Within ωB97M-V/C-PCM//B3LYP-D4, the aqueous reaction SiF3-NHSiH3 + HF + CH3COOH (Si–N cleavage, silicon nitride cluster model) (associative reaction path, 1 M etchant as a preformed complex, 3 added explicit waters) (remark: this method missed its lab check) is found to have a Gibbs energy of the reactant complex relative to the separated reactants (25 °C) of 30.4 kJ/mol, a Gibbs energy of the first transition state relative to the separated reactants (Si-F forms and H transfer, 25 °C) of 47.1 kJ/mol, a Gibbs energy of the first intermediate relative to the separated reactants (adduct, 25 °C) of 16.1 kJ/mol, a Gibbs energy of the second transition state relative to the separated reactants (2 H transfers, 25 °C) of 21.1 kJ/mol, a Gibbs energy of the second intermediate relative to the separated reactants (adduct, 25 °C) of -16.9 kJ/mol and a Gibbs energy of the third transition state relative to the separated reactants (Si-O forms, 25 °C) of -10.9 kJ/mol.

The reaction SiH(NMe2)3 → Si(NMe2)3* + H* (SiH(NMe2)3 = tris(dimethylamino)silane) at a full inhibitor layer of (dimethylamino)trimethylsilane (bound by SiMe3(NMe2) → SiC5H14N* + ½ H2; 1.9 per nm²) on bare Ru(0001) (1.57 nm² cell) was studied in r²SCAN+rVV10 (remark: not checked against measurements; from a constrained structure, not a true saddle; the inhibitors move aside, over an unknown barrier; the top may be a constrained point on the way into the layer), where its transition-state energy (relative to the separated reactants) equals 0.21 eV.

gaseous AlCl(NHMe) (name: chloro(methylamido)aluminium) was studied in ωB97M-V//ωB97X-D3(BJ) (remark: not checked against measurements), where its vertical ionization energy equals 8.05 eV, its adiabatic ionization energy equals 7.06 eV, its vertical electron affinity equals 1.31 eV, its adiabatic electron affinity equals 1.82 eV and its anion vertical detachment energy equals 2.25 eV.

A Zn atom (bonded to 4 O; to 5 O without the defect; 2.47 Å from the defect) at an O vacancy (charge 0; the missing O was bonded to 1 In, 2 Ga and 1 Zn; nearest metals Ga at 1.6 Å, In at 1.7 Å, Ga at 2.1 Å, Zn at 2.5 Å and Zn at 3.6 Å) in amorphous mixed oxide of indium, gallium and zinc in the atomic proportions 1:2:1 was studied in r²SCAN (remark: not checked against measurements; a learned potential made the glass; with the core hole its sign may differ), where its initial-state Zn 1s binding-energy shift (relative to its element's mean in the defect-free film) equals 0.21 eV and its initial-state Zn 1s binding-energy shift (relative to the same atom without the defect) equals 0.35 eV.

Within RPBE on r²SCAN geometries, the recoil ejection of GeH from the surface of dimerized Si0.5Ge0.5(100) (2×1) with one H adsorbed on every dimer atom (kick along the outward normal to the group GeH as a whole, which has 1 Ge-Ge and 2 Ge-Si bonds to the surface and whose Ge lies 1.46 Å below the highest atom, 1.22 nm² cell at 0 K) (remark: not checked against measurements) is found to have a frozen-atom removal energy (to take neutral GeH far away with every atom frozen) of 5.41 eV.

aqueous [Pt(H2O)4]²⁺ (square planar, singlet) was studied in B3LYP-D4/C-PCM with 12 explicit outer waters, where its mean bond length from Pt to water equals 2.042 Å, its mean number of hydrogen bonds donated to the outer waters equals 8 and its mean number of hydrogen bonds accepted from the outer waters equals 1.7.

The reaction Si-O + NH3 → Si-NH2 + H-O of one molecule with one Si-O bond in MgSiO3 glass (at one 1.56 Å bond picked for a low transition state and for a low product, with the attacked Si bonded to 4 O, and the leaving O to 1 Si and 1 Mg at an angle of 135° to the bond) was studied in r²SCAN on r²SCAN+rVV10 geometries (remark: barely checked against measurements; a learned potential made the glass; other bonds change too; probably about 0.2 eV too low, to judge by coupled cluster on molecules; the search is unsure in glasses with a metal; includes the molecule's move from another atom, where it may react more easily; the attacked bond doesn't fully break; a higher saddle may lie on the way), where its activation barrier (from the molecule's lowest state beside the bond) equals 1.48 eV.

adsorbed atomic F on clean monoclinic HfO2(001) (coverage of 0.95 nm⁻²) was studied in RPBE-D3//r²SCAN+rVV10 (remark: not checked against measurements; the surface is metastable, as it has a lower form; a bond of the surface opens), where its adsorption energy (negative if bound) equals -3.27 eV and its adsorption energy (against half a free F2 molecule) equals -2.29 eV.

Within rev-vdW-DF2, the reaction RuH(PF3)* → RuH* + PF3* on Al-terminated RuAl(100) (remark: this method puts whole depositions too far uphill; an adsorbate has partly split) is found to have a reaction energy (each species adsorbed separately) of 0.32 eV.

A Cl atom (in Cl3Hf; bonded to Hf; one of 3 alike) of the adsorbed product of the step O-H* + HfCl4 → O-HfCl3* + HCl on α-cristobalite SiO2(101) surface with 2.4 OSi(CH3)3 and 2.4 OH groups per nm² (surface coverage 0.61 nm⁻²) was studied in HSE06 ΔSCF on r²SCAN+rVV10 geometries (remark: its lab check passed, but had no case like this; one of several forms of this termination; the product may have lower forms), where its core-level Cl 2p3/2 binding energy (from the vacuum level of the adsorbate-free surface, calibrated to one measured line) equals 204.52 eV.

wurtzite GaN with Hf on 18.8% of the cation sites and compensating vacancies on 6.25% of the cation sites (stress-free, one quasi-random Ga36Hf9N48 cell, single domain) was studied in HSE (remark: not checked against measurements; functionals disagree widely), where its piezoelectric constant e33 equals 1.01 C/m².

Within HISS + one-dimensional multiphonon theory with HSE06 coupling, N replacing O in IGZO (P2/m, #10) (cation-ordered cell, O site with 3 In + 1 Zn neighbours and average bond length 2.12 Å, M = 0 μB at charge +5, M = 1 μB at charge +4) (remark: it has rearranged away from the named sites; an unsure charge correction; from an extrapolated curve; other routes probably dominate; depends on where the coupling is taken; such values missed their lab check badly, and real capture can be far faster) is found to have a direct multiphonon capture cross-section at 300 K (electron capture at charge +5) of 2.9e-19 cm².